DFT results

LDA predicts that Zn₂In₂GaGe (space group P1, No. 1) has a mean density of states in a window of roughly ±0.4 eV centred on E_F of 0.355 states/eV per atom.
LDA predicts that SnTiO₃ (space group Amm2, No. 38) has an electron effective mass of 1.09 m0.
GGA-PBEsol gives PtNi2Ga (space group I-4m2) (at 10 GPa) a mean density of states in a window of roughly ±0.2 eV centred on E_F of 1.187 states/eV per atom and an average Fermi velocity of 2.287 10⁵ m/s.
GGA-PBEsol gives Y₂Zn₂In (space group P4/mbm, No. 127) (remark: doubtful) a mean density of states in a window of roughly ±0.2 eV centred on E_F of 0.768 states/eV per atom.
MACE-MPA-0 (machine-learned potential) predicts that Hf₅Ga₂C₃ (space group R-3m, No. 166) ((10-10)-plane biaxial strain: +1.6%) has a strain energy per atom of 6.490 meV atom⁻¹ and an average of the two in-plane principal stresses (tension taken as positive) of 4.047 GPa.
WC gives Ag₂HfTeO₆ (space group Fm-3m, No. 225) a theoretical energy gap of 1.5 eV.
GGA-PBEsol predicts that BeMnO₂ (space group I-42d, No. 122) (keeping the BeMgO₂ lattice) has a c44 of 101.5 GPa, a maximum local spin moment of 4.338 μ_B, a Hill-averaged Poisson ratio of 0.360, a longitudinal sound velocity v_l (polycrystalline) of 8.026 km/s, a S-wave velocity of the polycrystalline material of 3.750 km/s and a Debye temperature derived from elastic moduli of 602.8 K.
GGA-PBEsol gives Rb₂LiScH₆ (space group Fm-3m, No. 225) a Debye temperature derived from elastic moduli of 340.2 K.
rev-vdW-DF2 gives Fe₂S₂ClI (space group Pmm2, No. 25) a theoretical energy gap of 0.0 eV.
r²SCAN+D3(BJ) gives CsCuAs (space group C2/m, No. 12) ((100) biaxial strain, ε_∥ = -1.5%, ε_⊥ = 0) (remark: doubtful: the k-mesh, or the interpolation on it, may be too coarse) a strain energy per atom of 3.203 meV atom⁻¹ and an average of the two in-plane principal stresses (tension taken as positive) of -1.089 GPa.
GGA-PBEsol gives MgCd2Sn2O5 (space group Cm) (on the lattice of MgCd2Zn2O5) an average nearest-neighbour interatomic distance of 2.019 Å and a Sn-site bond length averaged over the 4 nearest neighbours of 2.228 Å.
vdW-DF2 gives La3Cu2Ge4 (space group C2/m) (+2.4% uniaxial strain along [100]) a mean density of states in a window of roughly ±0.2 eV centred on E_F of 0.473 states/eV per atom.
PET-OMAD-S (machine-learned potential) gives güggenite (MgCu₂O₃) (+1% [100] uniaxial strain, lateral dimensions fixed) a strain energy per atom of 0.898 meV atom⁻¹ and an applied uniaxial stress (σ > 0 for tension) of 2.902 GPa.
GGA-PBEsol predicts that CsMg3ZnPAs2 (space group Pmm2) (-1% biaxial strain in the (010) plane) has an atomic volume of 24 A^3/atom.
MACE-MPA-0 (machine-learned potential) predicts that Mg₂Hg₃SSe₄ (space group R3m, No. 160) has a c44 of 11.80 GPa, a Hill-averaged Poisson ratio of 0.351, a longitudinal sound velocity v_l (polycrystalline) of 3.232 km/s, a S-wave velocity of the polycrystalline material of 1.548 km/s and a Debye temperature derived from elastic moduli of 169.3 K.
r²SCAN predicts that Mn₂CoPt₂Pd₃ (space group Amm2, No. 38) (keeping the Mn₂CoPt₂Ni₃ lattice) has a mean density of states in a window of roughly ±0.2 eV centred on E_F of 0.466 states/eV per atom, a near-E_F spin polarization of -12.29 % and a maximum local spin moment of 3.831 μ_B.
r²SCAN gives Rb₂CrCl₂Br₂ (space group I4/mmm, No. 139) (collinear AFM, moments changing sign from one (110) plane to the next) a total magnetic moment per atom of 0.0 μ_B/atom.
rVV10 gives HfSnPt₂S₈ (space group P2/m, No. 10) (keeping the TiSnPt₂S₈ lattice) a mean density of states in a window of roughly ±0.4 eV centred on E_F of 0.188 states/eV per atom, a shear modulus (VRH average) of 30.00 GPa, a Young's modulus (Voigt–Reuss–Hill average) of 76.66 GPa and a Hill-averaged Poisson ratio of 0.278.
HSE06+BSE gives C₇H₈S (space group P2₁, No. 4) (pressure: 6 GPa) an E_b (lowest direct exciton) of 0.670 eV and a BSE refractive index at 589 nm of 2.055.
PBEsol+DMFT gives Nd2MnIr4As3 (space group P-4m2) a maximum long-time d-shell magnetic moment in the paramagnetic phase of 2.982 μ_B and a max. instantaneous d moment of 3.268 μ_B.
PET-OMat-S (machine-learned potential) predicts that Hf2InN (space group R-3m) (-1% uniaxial strain along [11-20]) has an atomic volume of 17 A^3/atom.
r²SCAN0 gives BeZn2Se2Te (space group P3m1) a theoretical energy gap of 2.7 eV.
rSCAN gives CaFeNiSi₂ (space group I-4m2, No. 119) ((001) biaxial strain, ε_∥ = -3%, ε_⊥ = 0) a mean density of states in a window of roughly ±0.2 eV centred on E_F of 0.374 states/eV per atom.
Measurements on unstrained ZnTe (cubic, F-43m) find a band gap of 2.28 eV (300 K, direct). HSE06@PBE predicts that zinc telluride (space group P6₃mc, No. 186) ((0001) biaxial strain, ε_∥ = +2%, ε_⊥ = 0) has a theoretical minimum direct band gap of 1.876 eV.